| formula | system | functional | remark | result |
|---|---|---|---|---|
| bare Cu2O(111) | ordered monolayer of the phosphonic acid C18H39O3P (R-PO(OH)2 → RPO3H* + H*, R = octadecyl, H* on a surface anion), 3.23 molecules per nm², 1 per cell | r2SCAN+rVV10 on rev-vdW-DF2 geometries | this kind of calculation missed its lab check; such changes were mostly too negative; a non-stoichiometric surface may be more stable; includes a rearrangement of the surface | vacuum level shift ΔE_vac on coating, excluding band bending -0.89 eV |
| bare Mo(110) substrate | ordered monolayer of the alkyne C12H5F17 (R-C≡CH → RCC* + ½ H2, R = 1H,1H,2H,2H-perfluorodecyl), molecules packed at 3.58 per nm², 1 to a cell | optB88-vdW on rev-vdW-DF2 geometries | this kind of calculation missed its lab check; such changes were mostly too negative; noisy by about 0.05 eV | ΔWF upon coating 0.70 eV |
| bare monoclinic HfO2(001) | ordered monolayer of the alcohol C8H18O (R-OH → RO* + H*, R = octyl, H* on a surface anion), 2.53 molecules per nm², 2 per cell | optB88-vdW on rev-vdW-DF2 geometries | this kind of calculation missed its lab check; such changes were mostly too negative | vacuum level shift ΔE_vac on coating, excluding band bending -1.04 eV |
| (001) face of bare monoclinic WO3 | ordered monolayer of the sulfonic acid C10H5F17O3S (R-SO3H → RSO3* + H*, R = 1H,1H,2H,2H-perfluorodecyl, H* on a surface anion), molecules packed at 1.84 per nm², 1 to a cell | BEEF-vdW on rev-vdW-DF2 geometries | this kind of calculation missed its lab check; such changes were mostly too negative; protons moved, so the layer isn't quite the equation's product | vacuum level shift ΔE_vac on coating, excluding band bending -0.66 eV |
| clean (101) facet of anatase-phase TiO2 | ordered monolayer of the thiol C11H24OS (R-SH → RS* + H*, R = 11-hydroxyundecyl, H* on a surface anion), molecules packed at 3.45 per nm², 2 to a cell | BEEF-vdW on rev-vdW-DF2 geometries | this kind of calculation missed its lab check; such changes were mostly too negative; protons moved, so the layer isn't quite the equation's product | vacuum level shift ΔE_vac on coating, excluding band bending -0.73 eV |
| hydroxylated α-cristobalite SiO2(101) with 4.9 OH/nm² as single silanols | ordered monolayer of the silanetriol C12H25F3O3Si (O-H* + R-Si(OH)3 → O-Si(OH)2R* + H2O, R = 12,12,12-trifluorododecyl), molecules packed at 2.45 per nm², 1 to a cell | BEEF-vdW on rev-vdW-DF2 geometries | this kind of calculation missed its lab check; such changes were mostly too negative; the silanes aren't cross-linked | vacuum level shift ΔE_vac on coating, excluding band bending 0.36 eV |
| clean α-Al2O3(0001) surface | ordered monolayer of the sulfonic acid C8H18O3S (R-SO3H → RSO3* + H*, R = octyl, H* on a surface anion), molecules packed at 3.41 per nm², 2 to a cell | rev-vdW-DF2 | this kind of calculation missed its lab check; such changes were mostly too negative | vacuum level shift ΔE_vac on coating, excluding band bending -0.03 eV |
| bare Cu(111) substrate | ordered monolayer of the phosphonic acid C18H39O3P (R-PO(OH)2 → RPO3H* + ½ H2, R = octadecyl), molecules packed at 5.21 per nm², 2 to a cell | BEEF-vdW on rev-vdW-DF2 geometries | this kind of calculation missed its lab check; such changes were mostly too negative | ΔWF upon coating -0.89 eV |
| bare Ru(0001) substrate | ordered monolayer of the phosphonic acid C6H7O3P (R-PO(OH)2 → RPO3* + H2, R = phenyl), molecules packed at 3.17 per nm², 1 to a cell | r2SCAN+rVV10 on rev-vdW-DF2 geometries | this kind of calculation missed its lab check; such changes were mostly too negative | ΔWF upon coating -1.20 eV |
| bare W(110) | ordered monolayer of the phosphonic acid C12H24F3O3P (R-PO(OH)2 → RPO3H* + ½ H2, R = 12,12,12-trifluorododecyl), 4.04 molecules per nm², 2 per cell | BEEF-vdW on rev-vdW-DF2 geometries | this kind of calculation missed its lab check; such changes were mostly too negative | ΔWF upon coating -1.70 eV |
| bare Co(0001) substrate | ordered monolayer of the carboxylic acid C13H26O2 (R-COOH → RCOO* + ½ H2, R = dodecyl), molecules packed at 4.76 per nm², 1 to a cell | BEEF-vdW on rev-vdW-DF2 geometries | this kind of calculation missed its lab check; such changes were mostly too negative | ΔWF upon coating -1.40 eV |
| bare Ir(111) substrate | ordered monolayer of the phosphonic acid C8H19O3P (R-PO(OH)2 → RPO3H* + ½ H2, R = octyl), molecules packed at 4.49 per nm², 2 to a cell | rev-vdW-DF2 | this kind of calculation missed its lab check; such changes were mostly too negative | ΔWF upon coating -2.43 eV |